{"compound": "C1 Mn1 N2", "space_group": "No. 187", "system": "lattice parameters set to FeCN2 values", "method": "AM05", "total magnetic moment per atom [μB/atom]": 0.00}